Computed values

r²SCAN gives BaGe5 [Imma, #74] an E_f of -0.19 eV atom⁻¹.
r2SCAN+rVV10 gives SrGe3S4 [Pm, #6] an E_f of -0.80 eV atom⁻¹.
Experimentally, PdTe (kotulskite, P63/mmc) has a formation enthalpy of -37.7 kJ/mol, or -0.195 eV/atom (298.15 K). r²SCAN predicts that PdTe [P42/m] has an E_f of -0.32 eV atom⁻¹.
HSE predicts that Pt3Ca2O8 [R-3m, #166] has an E_f of -1.41 eV atom⁻¹.